At the DFT (r2SCAN) level, Cs3TaSeTe3 in R3m shows a ΔE_f of -1.11 eV per atom.
According to DFT (PBEsol), D019 titanium trialuminide has a ΔE_f of -0.33 eV per atom. In the lab, TiAl3 (I4/mmm) shows a formation enthalpy of -34 kcal/mol.
At the DFT (r2SCAN) level, SnGe3 in R3m shows a ΔE_f of 0.05 eV per atom.
According to DFT (PBEsol), BeCd3Te4 in P3m1 has a ΔE_f of -0.30 eV per atom.
According to RPA@r2SCAN, VAlO2 in R-3m (remark: doubtful: the cells may be in different spin or electronic states, so their differences needn't come from the stated change) has a ΔE_f of -2.08 eV per atom.
According to DFT (r2SCAN), BaCaAuAg in F-43m has a ΔE_f of -0.46 eV per atom.
According to DFT (PBEsol), WMo3N4 in P-3m1 has a ΔE_f of -0.53 eV per atom.
According to hybrid DFT (HSE06), Sc5Y3N8 in P4mm has a ΔE_f of -1.93 eV per atom.
According to vdW-DF-C09, ScInAu2O6 in P2/m (remark: doubtful: it includes the strain energy of another functional's geometry) has a ΔE_f of -1.43 eV per atom.
At the DFT (PBEsol) level, Ga3Al2As4Sb in Cm shows a ΔE_f of -0.30 eV per atom.
At the DFT (LDA) level, InPd2Ga in Cmcm (remark: doubtful: it includes the strain energy of another functional's geometry) shows a ΔE_f of -0.53 eV per atom.
According to DFT (r2SCAN), BeZnTeS in Pm has a ΔE_f of -0.71 eV per atom.
At the MS2 level, monocalcium aluminate in P6_322 shows a ΔE_f of -3.11 eV per atom. In experiments on CaAl2O4 (orthorhombic), the formation enthalpy is -3.444 eV/atom.
According to DFT (LDA), Sc3Zn2Ga in P-3m1 has a ΔE_f of -0.51 eV per atom.
According to DFT (PBEsol), Al4SbP3 in Amm2 has a ΔE_f of -0.40 eV per atom.
According to DFT (LDA), Sc2SbSe in R-3m has a ΔE_f of -1.42 eV per atom.
According to DFT (r2SCAN), TiNbCo4Al2 in Pmm2 has a ΔE_f of -0.16 eV per atom.
At the DFT (PBEsol) level, Y3Sc3RhSi2 in P-62m shows a ΔE_f of -0.69 eV per atom.
At the DFT (LDA) level, Cu3PS4 in I-42m (remark: doubtful: it includes the strain energy of another functional's geometry) shows a ΔE_f of -0.40 eV per atom.
According to PET-OMAD-S (machine-learned potential), MgCdHg2Te4 in I-42m has a ΔE_f of -0.36 eV per atom.
At the rev-vdW-DF2 level, HgSn2ZnS4 in C2/m (remark: doubtful: it includes the strain energy of another functional's geometry) shows a ΔE_f of -0.46 eV per atom.
At the SOGGA level, MnNi5 in Cmmm shows a ΔE_f of -0.05 eV per atom.
According to DFT (LDA), Zn4STe3 in R3m (remark: doubtful: it includes the strain energy of another functional's geometry) has a ΔE_f of -0.45 eV per atom.
According to DFT (r2SCAN), Ag2BiSbSe4 in P2/m has a ΔE_f of -0.26 eV per atom.
At the vdW-DF-C09 level, LaNi2Mg in R-3m shows a ΔE_f of -0.13 eV per atom.
According to DFT (LDA), PtNi2Co3 in P4/mmm (remark: doubtful: it includes the strain energy of another functional's geometry) has a ΔE_f of 0.08 eV per atom.
According to r2SCAN+D3(BJ), InAl3P3Sb in P3m1 has a ΔE_f of -0.45 eV per atom.
According to RPA@r2SCAN, HfAuIn in F-43m has a ΔE_f of -0.41 eV per atom.
At the TM level, W2TaAl in P4_2/mmc shows a ΔE_f of -0.12 eV per atom.
At the DFT (PBEsol) level, PbHgSSe in P3m1 shows a ΔE_f of -0.34 eV per atom.
According to DFT (LDA), TaNb3Au6 in Amm2 (remark: doubtful: it includes the strain energy of another functional's geometry) has a ΔE_f of -0.11 eV per atom.
According to hybrid DFT (HSE06), Mo4Pt3Ir in Cmm2 (remark: doubtful: it includes the strain energy of another functional's geometry) has a ΔE_f of -0.37 eV per atom.